zinc-blende indium phosphide (space group F-43m), C$_{P}$-V$_{P}$, charge +1, spin 1/2, about Cs symmetry, nucleus: In with 3 P at 2.53 to 2.54 Å, with the most spin
functional: PBEsol on HSE06 geometries
remark: this charge is never the stable one; the isotropic part lacks core polarization
A$_{iso}$(¹¹⁵In): 483 MHz
¹¹⁵In dipolar hyperfine coupling T (A∥ = A$_{iso}$ + 2T): 67.3 MHz

bixbyite indium oxide, Ru$_{In}$ center, charge +1, spin 1, on the In site with 6 O at a mean 2.18 Å, about Ci symmetry, nucleus: In with 6 O at 2.13 to 2.25 Å, 3.35 Å from the atom with the most spin, mean of 2 alike
functional: PBEsol on HSE06 geometries
remark: the isotropic part lacks core polarization
A$_{iso}$(¹¹⁵In): -26.7 MHz
¹¹⁵In dipolar hyperfine coupling T (A∥ = A$_{iso}$ + 2T): 0.54 MHz